Computed values

Nb4S3Se5 [P3m1], -2.4% uniaxial strain along [1-100]
functional: DFT (LDA)
mean density of states in a window of roughly ±0.4 eV centred on EF: 0.736 states/eV per atom

monoclinic CaZn₂P [Cm, no. 8]
functional: HISS
mean density of states in a window of roughly ±0.2 eV centred on EF: 0.231 states/eV per atom
⟨vF⟩: 7.147 10⁵ m/s

cubic LaYAgZn [F4̄3m, no. 216]
functional: mBEEF
atomic volume: 25.4 Å3/atom

tetragonal SrLa₂InN [P4/mmm, no. 123]
functional: DFT-r2SCAN
remark: doubtful
Drude ħω_p (ab-plane component): 1.930 eV